When Zn+Sn co-substituted rocksalt GaN (cation-site fractions: 8.33% Zn, 8.33% Sn) (stress-free, one quasi-random Ga40Zn4Sn4N48 cell) is calculated with r²SCAN+rVV10, the mean qB(Ga) is 1.75 e, the mean qB(Sn) is 2.25 e, the mean qB(Zn) is 1.22 e and the mean qB(N) is -1.75 e.